Computed values

| formula | case | functional | remark | shortest bond length Pt-Pt [Å] | longest bond length Pt-Pt [Å] | bond length Pt-C (to the adsorbate) [Å] |
|---|---|---|---|---|---|---|
| bare Pt(111) slab | surface Pt atom (bonded to 9 Pt, and to C of the adsorbate; 0.2 Å above the adsorbate-free surface's top heavy atom; one of 6 alike) beside reacted dicobalt hexacarbonyl tert-butylacetylene (split into C12H9Co2O6 (on Pt) and H (on Pt)), 0.94 nm⁻² coverage | r²SCAN+rVV10 | other products may be lower | 2.70 | 2.93 | 2.00 |